Calculations on orthorhombic Cu3La2Pd (space group Pmm2, #25) with HSE06 yield an average DOS within approximately ±0.2 eV of the Fermi level of 0.564 states/eV per atom.

Calculations on rhombohedral AgLaZn2 (space group R3m, #160) with HSE12s yield an average DOS within approximately ±0.2 eV of the Fermi level of 0.723 states/eV per atom and a mean carrier speed at the Fermi energy of 4.222 10⁵ m/s.

With PBEsol, we obtain for orthorhombic NbP2Ta (space group Pmm2, #25) (+1.5% isotropic strain within the (010) plane) an average DOS within approximately ±0.2 eV of the Fermi level of 0.114 states/eV per atom, an energy relative to the unstrained structure of 7.022 meV per atom and a ⟨σ∥⟩ (tension positive) of 4.847 GPa.

With HSE03, we obtain for cubic Fe7Mn (space group Fm-3m, #225) an average DOS within approximately ±0.2 eV of the Fermi level of 0.537 states/eV per atom, an electron spin polarization in an energy window around EF of -51.51 % and a largest on-site spin moment of 3.960 μB.